First-principles data

Compound  System  Method  Remark  Free-surface segregation energy from a substitutional site in bulk TiSi2 (negative if bound), solute on the TiSi2 fracture surface [eV]
substitutional Co on the Ti site at the coherent C54 TiSi2(001)/O-terminated α-quartz SiO2(0001) interface  interfacial area of 0.59 nm² per solute, 1:1 surface-cell matching, rotated 0.1°, strains of -2.9% and -3.4% applied to SiO2, a the shortest and c the longest lattice axis  DFT (r2SCAN)  not checked against measurements; an idealized interface, with no sites tried inside the SiO2; the host has moments that may be an artifact; the conductor would break within itself first; the fracture surfaces are metastable; the bare oxygen-rich face may have a lower form  -2.17
Ti→Mn substitution at the coincident-site-lattice interface of C54 TiSi2(001) and cubic 3C-SiC(111) (Si-terminated)  interfacial area of 0.59 nm² per solute, 3:7 surface-cell matching, rotated 10.7°, strains of 1.6% and 1% applied to SiC, a the shortest and c the longest lattice axis  DFT (r2SCAN)  not checked against measurements; an idealized interface, with no sites tried inside the SiC  -0.86